Computed values

Formula & System & Theory & Remark & Log10 of the equilibrium fractional coverage by the intact molecule, ignoring reactions (250 °C) \\
\hline
amorphous Si3N4, surface groups: 4.3 NH2/nm² + 4.3 NH/nm² & (cyclopentadienyl)tris(dimethylamido)hafnium adsorbed on a full inhibitor layer of butyltrihydroxysilane (bound by Si(nBu)(OH)3 + NH2* → SiC4H11O3* + NH3; 3.4 per nm²), less one molecule per cell,, 1.16 nm² slab cell, gas phase at 10 Pa & transition-state theory on optB88-vdW//r²SCAN+rVV10 & not checked against measurements; one patch of a glass that a learned potential made; the reference layer relaxed to a lower form; the slab has a lower form; with estimated vibrations & -1.2 \\
clean tungsten (110) surface & NH3 adsorbed on a full inhibitor layer of acetylacetone (enol) (bound by Hacac → C5H7O2* + ½ H2; 2.7 per nm²), 1.48 nm² slab cell, gas phase at 10 Pa & transition-state theory on optB88-vdW//r²SCAN+rVV10 & r2SCAN+rVV10 missed its lab check on layers' densities and losses & -9.9 \\
bare Ru(0001) & bis(ethylcyclopentadienyl)ruthenium adsorbed on a full inhibitor layer of hexanethiol (bound by HexSH → C6H13S* + ½ H2; 5.7 per nm²), less one molecule per cell,, 1.57 nm² cell, gas at 10 Pa & transition-state theory on optB88-vdW//r²SCAN+rVV10 & not checked against measurements; with estimated vibrations & -7.9 \\
clean (100) surface of TiN & 1-hexyne adsorbed, 1.16 nm² slab cell, gas phase at 10 Pa & transition-state theory on r²SCAN+rVV10 & not checked against measurements & -3.5 \\
hydroxylated (-111) surface of monoclinic ZrO2, with 4.5 bridging OH groups per nm² & Mo(CO)6 adsorbed, 1.33 nm² slab cell, gas phase at 10 Pa & transition-state theory on r²SCAN+rVV10 & not checked against measurements & -7.0 \\
a-SiO2 with an OH site density of 4.1 sites/nm² & H2O adsorbed on a full inhibitor layer of bis(dimethylamino)dimethylsilane (bound by SiMe2(NMe2)2 + H* → SiC4H12N* + C2H7N; 2.1 per nm²), 1.45 nm² slab cell, gas phase at 10 Pa & transition-state theory on ωB97M-V//r²SCAN+rVV10 & r2SCAN+rVV10 missed its lab check on layers' densities and losses; one patch of a glass that a learned potential made; the slab has a lower form & -7.5 \\
bare Cu(111) & bis(cyclopentadienyl)ruthenium adsorbed on a full inhibitor layer of 3-hexyne (bound by hexyne → C6H9* + ½ H2; 2.7 per nm²), 1.48 nm² cell, gas at 10 Pa & transition-state theory on r²SCAN+rVV10 & not checked against measurements; with estimated vibrations & -7.4 \\
a-HfO2 with an OH site density of 6.7 sites/nm² & dichlorobis(cyclopentadienyl)hafnium adsorbed on a full inhibitor layer of bis(dimethylamino)dimethylsilane (bound by SiMe2(NMe2)2 + H* → SiC4H12N* + C2H7N; 1.7 per nm²), less one molecule per cell,, 1.19 nm² slab cell, gas phase at 10 Pa & transition-state theory on optB88-vdW//r²SCAN+rVV10 & not checked against measurements; one patch of a glass that a learned potential made; with estimated vibrations & -0.2 \\
bare amorphous Al2O3 & MoCl5 adsorbed, 1.11 nm² cell, gas at 10 Pa & transition-state theory on optB88-vdW//r²SCAN+rVV10 & not checked against measurements; one patch of a glass that a learned potential made; the adsorbed molecule has a nearly broken bond & 0.0 \\
clean cobalt (0001) surface & (cyclopentadienyl)trimethoxohafnium adsorbed, 0.84 nm² slab cell, gas phase at 10 Pa & transition-state theory on r²SCAN+rVV10 & crowded by its periodic images & 0.0 \\
clean molybdenum (110) surface & H2 adsorbed on a full inhibitor layer of aniline (bound by aniline → C6H6N* + ½ H2; 2.6 per nm²), 1.54 nm² slab cell, gas phase at 10 Pa & transition-state theory on optB88-vdW//r²SCAN+rVV10 & r2SCAN+rVV10 missed its lab check on layers' densities and losses & -7.2 \\
clean (100) surface of TiC & HfCl4 adsorbed, 1.21 nm² slab cell, gas phase at 10 Pa & transition-state theory on r²SCAN+rVV10 & not checked against measurements & 0.0 \\
clean Si(100)-p(2×2) with buckled dimers & PH3 adsorbed, 1.18 nm² slab cell, gas phase at 10 Pa & transition-state theory on r²SCAN+rVV10 & - & -0.2 \\